First-principles data

A 2D slab of VMoNbS6 (space group Cm) (1 layer thick) was studied in HSE06+D3(BJ), where its theoretical smallest valence-to-conduction band gap at the same k-point equals 0.559 eV.

Within GGA-PBEsol, a neutral V-on-Ni antisite (10-fold site) in VNi5In (space group P4/mmm) (28-atom cell) is found to have a near-Fermi-level density of states (DOS, window half-width ≈ 0.4 eV) of 0.747 states/eV per atom, a spin polarization near the Fermi level of 2.02 %, a M_tot per cell of 1.856 μ_B and a maximum atom-resolved spin moment of 0.935 μ_B.

A neutral scandium interstitial in Sc2Br2Cl (space group C2/m) (30-atom supercell, referenced to the pure elements) was studied in r2SCAN+rVV10, where its defect formation enthalpy ΔH_f equals 1.0 eV.

Within HSE12s, platinum replacing gold (site 1 of 2) in AuIn2 (space group P31m) (1 out of 9) is found to have a near-Fermi-level density of states (DOS, window half-width ≈ 0.4 eV) of 0.351 states/eV per atom.

the Ir3Co (11-20) surface (space group R-3m) (8.0 Å slab) was studied in r2SCAN meta-GGA (remark: doubtful), where its surface energy γ equals 2.9 J/m^2.

Within GGA-PBEsol, a neutral Pt-on-Ag antisite (next to 4 Ag and 8 Pt) in Pt5Ag3 (space group Cmmm) (32-atom cell, Pt-rich) is found to have a defect formation enthalpy ΔH_f of 0.0 eV.

Within MACE-MPA-0 (machine-learned potential), Ti3PdPt2In3 (space group P-6) is found to have a formation energy from the elements of -0.5 eV/atom.

Cu substituting for Co in NaH3Co2Mo2O10 (space group C2/m) (1 in 4) was studied in optPBE-vdW (remark: doubtful: the cells may be in different spin or electronic states, so their differences needn't come from the stated change), where its M_tot per cell equals 8 μ_B.

Within rev-vdW-DF2, Cd substituting for In in Cu2InGaTe4 (space group I-42m) (1 in 4) (remark: doubtful: it includes the strain energy of another functional's geometry) is found to have a substitutional energy of 0.0 eV.

Bi2SbAs5Te6 (space group Pm) was studied in LC-ωPBE (remark: doubtful: it includes the strain energy of another functional's geometry), where its alloy formation enthalpy from the Pm parent compounds Bi3As5Te6 and Sb3As5Te6 equals -5.755 meV/atom.

CaBiS2Br (space group C2/m) was studied in MACE-MPA-0 (machine-learned potential) (remark: without LO-TO splitting), where its top zone-centre optical mode equals 305 cm-1.

In3Ga2P2As3 (space group C2) was studied in HSE06 hybrid DFT, where its theoretical E_g equals 1.0 eV.

the Cs4RhO4 (0 1 0) surface (space group C2/m) (13.2 Å slab) was studied in GGA-PBEsol, where its net magnetic moment μ equals 0.3 Bohr magnetons per atom.

FrAuSe (space group Cmcm) was studied in HSE06 hybrid DFT, where its theoretical E_g equals 2.4 eV.

InGa4AlP4Sb2 (space group Cm) was studied in PET-MAD-S 1.6 (machine-learned potential), where its volume per atom equals 24 Å³ per atom.

Within r2SCAN meta-GGA, Y3PtZn3Si2 (space group P-62m) is found to have a near-Fermi-level density of states (DOS, window half-width ≈ 0.2 eV) of 0.382 states/eV per atom.